Computed values

With HSE06 + SOC, we obtain for TaNiB2 (space group Pnma) a thermoelectric power of the undoped crystal at 300 K of 4 μV K⁻¹.